Simulation summary

Zr₂Rh₅AlB₂ (P4/mbm, tetragonal)
functional: r2SCAN meta-GGA
ρλ product along the least favorable axis: 51.6 ×10⁻¹⁶ Ω m²

NaPdAuO₄ (Imma, orthorhombic)
functional: r2SCAN meta-GGA
first-neighbor distance r(Pd–O): 2.00 Å
first-neighbor distance r(Au–O): 2.04 Å
first-neighbor distance r(Na–O): 2.20 Å